DFT results

Compound	System	Theory	Remark	¹⁷O quadrupolar coupling constant C_Q [MHz]
amorphous InGaZnO4 (cooled at 3 K/ps)	O atom (bonded to 2 Ga and 1 Zn; to 2 Ga and 2 Zn without the defect; 2.65 Å from the defect) at an O vacancy holding one H (charge -1; as H on metal; the missing O was bonded to 2 In, 1 Ga and 1 Zn; nearest metals In at 1.3 Å, In at 2.1 Å, Ga at 2.3 Å, Zn at 2.7 Å and Ga at 3.4 Å)	HSE06 on r2SCAN geometries	such values missed their lab check; a learned potential made the glass; metals trap two of the electrons, and in HSE06 such forms are almost never as stable as charge +1	4.79